formula  system  functional  remark  sum of Si atomic spin populations [electrons]  sum of Sn atomic spin populations [electrons]
Si  Sn-vacancy complex, paramagnetic S = 1/2 center, net charge -1, roughly C2h geometry  DFT-HSE06  sensitive to the k-mesh  1.01  -0.01